formula	system	functional	remark	¹⁷O C_Q [MHz]
amorphous InGaZnO4	O atom (bonded to 2 In, 1 Ga and 1 Zn; to 1 In, 1 Ga and 2 Zn without the defect; 2.81 Å from the defect) at interstitial H (charge -1; as H on metal; nearest metals In at 1.9 Å, In at 1.9 Å, Ga at 2.8 Å, Ga at 2.8 Å and Zn at 3.2 Å)	LAK on r2SCAN geometries	such values missed their lab check; a learned potential made the glass; usually not the lowest form at this charge; includes a lasting rearrangement of the glass; the sign means little, as η is near 1	-1.47